O vacancy complexed with NH near the m-HfO2(001)/a-SiO2 heterointerface, distance to interface 1 = 0.7 Å, in m-HfO2 / HISS (remark: one site in one model; the passivant doesn't stay bonded at the defect; includes a wider rearrangement of the stack; the same calculation in HSE06 missed its lab check) / E(+6/+5) − Ev, m-HfO2: 0.29 eV